{"formula": "film of Si₃N₄(0001) [P6₃/m] on RbLaO₂(0001) [R-3m]", "xc": "r2SCAN+rVV10 with HSE06 band edges", "valence offset (film less substrate) [eV]": -1.62, "conduction offset (film less substrate) [eV]": -0.574}
{"formula": "ZnGa₂O₄(110) [Fd-3m] covered by Al(100) [Fm-3m]", "xc": "r2SCAN+rVV10", "remark": "this method failed a lab check: work of separation", "work of separation [J/m²]": 2.03}
{"formula": "TiN on Si(001)", "xc": "r2SCAN with HSE06 band edges", "remark": "this method failed a lab check: a barrier's change between two nitrides or other such compounds on Si or Ge", "electron barrier [eV]": 0.628, "hole barrier [eV]": 0.491, "experiment": "TiN on Si: Schottky barrier for electrons = 0.49 eV (n-type), Schottky barrier for holes = 0.69 eV (p-type, as-deposited reactively sputtered TiN film)"}
{"formula": "MoO₃(100) [Pnma] covered by ScAl₃(110) [Pm-3m]", "xc": "r2SCAN+rVV10", "remark": "this method failed a lab check: work of separation", "work of separation [J/m²]": 3.18}
{"formula": "KH(100) [Fm-3m] covered by Al(100) [Fm-3m]", "xc": "r2SCAN+rVV10", "shortest distance across [Å]": 2.85, "interface dipole [eV]": 2.12}
{"formula": "amorphous Al0.8Tb0.2O0.91N0.39 on 4H-SiC", "xc": "dielectric-dependent PBE0", "remark": "a learned potential made the glass; 4f levels left out", "calculated insulator gap [eV]": 4.91}
{"formula": "film of Cu₂O(110) [Pn-3m] on CuGaO₂(01-12) [R-3m]", "xc": "r2SCAN+rVV10 with HSE06 band edges", "valence offset (film less substrate) [eV]": 0.602, "conduction offset (film less substrate) [eV]": 0.113}
{"formula": "tetragonal BaTa₂Nb₂O₆", "sg": "No. 123", "xc": "r²SCAN", "bulk modulus [GPa]": 217}
{"formula": "orthorhombic La₃Ni₄P₄", "sg": "No. 71", "xc": "r²SCAN", "mass that the first step takes up as Mg [%]": 6.3}
{"formula": "F-43m ZnTe(111)A on R-3m Bi4Te3(10-14), fit 2", "xc": "r2SCAN+rVV10", "work of separation [J/m²]": 0.699, "shortest distance across [Å]": 2.65, "interface dipole [eV]": 0.519}
{"formula": "Cu₂CdSnS₄(001) [I-42m] covered by NdS(100) [Fm-3m]", "xc": "r2SCAN+rVV10", "remark": "this method failed a lab check: work of separation", "work of separation [J/m²]": 1.36}
{"formula": "film of Te₂O₅(001) [P2₁] on BaO₂(110) [I4/mmm]", "xc": "r2SCAN+rVV10 with HSE06 band edges", "valence offset (film less substrate) [eV]": -2.36, "conduction offset (film less substrate) [eV]": -2.88}
{"formula": "As₂SO₆(001) [P2₁2₁2] covered by W(110) [Im-3m]", "xc": "r2SCAN+rVV10", "shortest distance across [Å]": 1.89, "interface dipole [eV]": -1.13}
{"formula": "WN(10-10) [P-6m2] on a Te(10-10) [P3₁21] substrate", "xc": "r2SCAN+rVV10 with HSE06 band edges", "remark": "this method failed a lab check: a barrier's change between two metals on one substrate", "electron barrier [eV]": 0.397, "hole barrier [eV]": 0.0145}
{"formula": "monolayer arsenene stacked on monolayer MgAl₂Se₄", "xc": "HSE06 with r2SCAN's spin-orbit shift", "calculated lower sheet's gap [eV]": 2.10, "calculated upper sheet's gap [eV]": 2.12}
{"formula": "Fe₃Si/SiGe(001) interface", "xc": "r2SCAN with HSE06 band edges", "electron barrier [eV]": 0.902, "hole barrier [eV]": 0.132}
{"formula": "Pbca PdSe2(001) on Fm-3m PbS(100)", "xc": "r2SCAN+rVV10", "work of separation [J/m²]": 0.410, "shortest distance across [Å]": 3.23, "interface dipole [eV]": 0.211}
{"formula": "film of LaP(100) [Fm-3m] on PtGeSe(010) [Pca2₁]", "xc": "r2SCAN+rVV10 with HSE06 band edges", "valence offset (film less substrate) [eV]": 0.737, "conduction offset (film less substrate) [eV]": -0.0862}
{"formula": "Er/Si(111) interface", "xc": "r²SCAN", "interface energy [J/m²]": -1.64}
{"formula": "HfS3 on MgAl2Se4", "xc": "r2SCAN+rVV10 with HSE06 band edges", "electron barrier from the lower sheet into the upper [eV]": -1.36}
{"formula": "1L GaTe in contact with TaC(100)", "xc": "r2SCAN+rVV10 with HSE06 band edges", "remark": "this method failed a lab check: a barrier's change between two contacts, against spectra", "electron barrier [eV]": 0.324, "hole barrier [eV]": 1.80}
{"formula": "film of CdZnTe₂(112) [P-4m2] [zincblende (110)] on CuInSe₂(101) [I-42d], lattice match 2", "xc": "r2SCAN+rVV10 with HSE06 band edges", "valence offset (film less substrate) [eV]": 0.0879, "conduction offset (film less substrate) [eV]": 0.876}
{"formula": "BaSrTi₂O₆(100) [I4mm] [perovskite (110)] covered by Ta(110) [Im-3m]", "xc": "r2SCAN+rVV10", "shortest distance across [Å]": 2.08, "interface dipole [eV]": 1.28}
{"formula": "interface between LaV and a-ZrO₂", "xc": "r²SCAN", "remark": "a learned potential made the glass; this method failed a lab check: effective work function on HfO₂", "effective work function [eV]": 3.56}
{"formula": "YNiBi(110) [F-43m] covered by CdCN₂(11-20) [R-3m]", "xc": "r2SCAN+rVV10", "work of separation [J/m²]": 1.68, "shortest distance across [Å]": 2.00, "interface dipole [eV]": -0.311}
{"formula": "BaZnO₂(01-12) [P3₁21] covered by Au(110) [Fm-3m], lattice match 2", "xc": "r2SCAN+rVV10", "shortest distance across [Å]": 2.04, "interface dipole [eV]": 0.707}
{"formula": "tetragonal BaIrGa₆ (102) surface", "sg": "No. 123", "xc": "r²SCAN", "surface energy [J/m²]": 0.92}
{"formula": "Pb₂OClF(010) [Cmme] covered by Pt(100) [Fm-3m]", "xc": "r2SCAN+rVV10", "remark": "this method failed a lab check: work of separation", "work of separation [J/m²]": 1.01}
{"formula": "Cu₂GeTe₃(101) [Imm2] on a Cu₂MgSiSe₄(110) [Pmn2₁] substrate", "xc": "r2SCAN+rVV10 with HSE06 band edges", "remark": "this method failed a lab check: a barrier's change between two metals on one substrate", "electron barrier [eV]": 1.07, "hole barrier [eV]": 1.05}
{"formula": "P4/mcc TaTe4(100) on P-4m2 InGaSb2(100) [zincblende (110)]", "xc": "r2SCAN+rVV10", "shortest distance across [Å]": 3.06, "interface dipole [eV]": 0.224}
{"formula": "tetragonal Ni₄Cu₃Si", "sg": "No. 139", "xc": "r²SCAN", "shear modulus [GPa]": 69, "Young's modulus [GPa]": 186}
{"formula": "Sc2AlSi2", "sg": "P4/mbm", "xc": "r²SCAN", "volume [Å³ per atom]": 17.3}